Computed values

## beta-Ga2O3 (C2/m), Be atom occupying a Ga lattice site, charge +1, spin 1, on the Ga site with 4 O at a mean 1.84 Å, about C1 symmetry, nucleus: Ga with 6 O at 1.92 to 2.15 Å, 2.15 Å from the atom with the most spin, mean of 2 alike
PBEsol on HSE06 geometries results
remark: a lower, rearranged state exists
⁶⁹Ga nuclear quadrupole coupling eQV_zz/h: 22.7 MHz
spin-up minus spin-down electron count in the atom's Voronoi cell: -0.005 electrons

## GaN, Al atom occupying a Ga lattice site neighboring a Mn atom occupying a Ga lattice site, charge 0, spin 2, about Cs symmetry, nucleus: Ga with 4 N at 1.92 to 1.95 Å, 3.22 Å from the atom with the most spin, mean of 2 alike
PBEsol on HSE06 geometries results
⁶⁹Ga nuclear quadrupole coupling eQV_zz/h: 2.69 MHz
spin-up minus spin-down electron count in the atom's Voronoi cell: 0.016 electrons